DFT results

| formula | space group | system | theory | remark | result | lab value |
|---|---|---|---|---|---|---|
| hexagonal InSc3 | - | neutral scandium self-interstitial, supercell size: 24 atoms, chemical potential limit: In-rich | PET-MAD-S 1.6 (machine-learned potential) | - | ΔEf 3.61 eV | - |
| AlAsGaIn2Sb3 | Amm2, no. 38 | - | PBEsol | - | Γ-point frequency of the computational cell's topmost phonon branch 322.2 cm^-1; E_mix (ref. In2Ga2AsSb3 and In2Al2AsSb3, both Amm2) 9.330 meV/atom | - |
| MgZnCl4 | P2/m | sheet, 2 layers | PBE+D3(BJ) | - | conduction-band effective mass 0.45 m₀ | - |
| CuNi | - | thin film exposing the (101) face, slab thickness ca. 8 Å, Miller indices {111} in the underlying cubic lattice, Al substitution at the outermost Cu positions | PBE | - | work function φ 4.87 eV | - |
| ordered Sn0.1Ge0.6Si0.3 | R3m, no. 160 | bismuth substitutional on germanium (site 3 of 6), 1 out of 18 | PBE | doubtful: it relaxed to a cell whose proportions differ from the given one's by over 8% | substitution energy 1.17 eV | - |
| Na2NbO6Ta | R-3, no. 148 | - | PBE | - | ΔEf -2.57 eV per atom | - |
| Mn3Co3AsP2 | P-62m | - | PBE | - | density of states within about 0.4 eV of the Fermi energy 0.605 states/eV per atom; near-EF spin polarization -32.50 %; largest single-site spin moment (m_max) 2.843 μ_B | - |
| Sb2SeTe2 | R3m, no. 160 | two-dimensional crystal, 2 layers thick | PBE+D3(BJ) | doubtful | ionisation energy 5.27 eV | - |
| Cd2HgMg2Se3Te2 | P1, no. 1 | - | vdW-DF-cx | - | conduction-band effective mass 0.11 m₀ | - |
| monoclinic InSe | C2/m | - | r2SCAN+D3(BJ) | - | computed band gap 1.37 eV | InSe (phase not stated): band gap = 1.2 eV |
| Ge | P-3m1, no. 164 | substitutional phosphorus impurity, 1-in-36 doping, with -2% equibiaxial strain parallel to (0001) | PBE | - | cell length a 3.983 Å; unit-cell parameter c 6.725 Å; average distance from the dopant site to its 4 nearest neighbors 2.422 Å; relative change in volume per atom -0.402 % | - |
| B1 OZn | - | (110) slab, 4.5-Å-thick slab | PBEsol | - | E_surf 1.79 J/m^2 | - |
| Ge3SSe3Sn | Pm, no. 6 | neutral vacancy on the selenium sublattice (site 3 of 3), 32-atom host supercell | rVV10 | - | average outward movement of the atoms coordinating the defect site -0.420 Å; maximum atomic displacement in the host lattice 0.517 Å | - |
| L12 FePt3 | - | - | r²SCAN | not the ground state | net magnetization 1.18 Bohr magnetons per atom | FePt3 (disordered, Fm-3m): saturation moment per atom = 1 μB (disordered by plastic deformation, 24.9 at.% Fe) |
| HfTiGe2Si2 | F222 | (110) surface, 10.7 Å film | r²SCAN | - | work function φ 4.06 eV | - |
| Mo2SSe2Te | P3m1, no. 156 | neutral interstitial fluorine, 24-atom cell, chemical potentials of the pure elements | PBEsol | doubtful: it includes the strain energy of another functional's geometry | ΔEf -0.61 eV | - |
| Co2CrO6Pd3 | C2/m, no. 12 | (010) slab, 8.5-Å-thick slab | PBEsol | - | work function φ 4.54 eV | - |
| As2Pd2Sr | I4/mmm, no. 139 | neutral vacancy on the arsenic sublattice, 25-atom host supercell | TPSS | - | density of states within about 0.4 eV of the Fermi energy 0.452 states/eV per atom | - |
| Ni3IrGe2Si2 | I4mm | (100) surface, 11.6 Å film | PBE | - | work function φ 4.74 eV | - |
| 2H-Ag | - | (0001) slab, 7.1-Å-thick slab | SCC-DFTB (tight binding) | - | density of states within about 0.2 eV of the Fermi energy 0.369 states/eV per atom | - |
| CsLaS2 | R-3m, no. 166 | neutral vacancy on the sulfur sublattice, biaxial ε∥ = +2%, (0001) plane in the ordered lattice's basis, cell size 28 atoms | PBEsol | - | average outward movement of the atoms coordinating the defect site 0.174 Å; maximum atomic displacement in the host lattice 0.175 Å | - |
| PbF2 | Fm-3m | (111) surface, 10.4 Å film | PET-MAD-S 1.6 (machine-learned potential) | - | E_surf 0.30 J/m^2 | - |
| SSb2Te2 | R3m, no. 160 | two-dimensional crystal, 1L | LDA | doubtful | electron affinity 5.14 eV | - |
| CCa4I2Te | C2/m, no. 12 | (010) slab, 8.3-Å-thick slab | PBE | - | average distance from each atom to its closest neighbor 2.662 Å; vertical distance between the film's topmost and bottommost nuclei 6.913 Å; smallest interatomic separation 2.207 Å | - |
| Al3CuNi | P3m1, no. 156 | (11-20) slab, 4.1-Å-thick slab | LDA | - | work function φ 4.74 eV | - |
| FeB-type NiY | - | (010) slab, 4.1-Å-thick slab | revPBE | doubtful | work function φ 3.02 eV | - |
| Cu3Ni2 | C2/m, no. 12 | - | EAM (force field) | - | lowest optical-branch frequency at the BZ center (negative for an imaginary mode) 169.9 cm^-1 | - |
| rhodochrosite (CMnO3) | R-3c, no. 167 | - | PBE | - | largest single-site spin moment (m_max) 4.495 μ_B | ordered moment = 5 μB (calcite, for Mn) |
| Co3Fe | Pmmm, no. 47 | (110) slab, 4.0-Å-thick slab | PBEsol | - | work function φ 5.03 eV | - |
| Se4TaW | P-6m2, no. 187 | ε_biaxial = +0.5%, strain plane (0001) | rev-vdW-DF2 | - | density of states within about 0.4 eV of the Fermi energy 0.365 states/eV per atom | - |
| Ga2TeSe | P-3m1 | sheet, 1 layer | PBE+D3(BJ) | - | cleavage energy 0.31 J/m^2 | - |
| chalcopyrite CuGaSe2 | - | (110) slab, 4.0-Å-thick slab | LDA | - | ionisation energy 5.87 eV | - |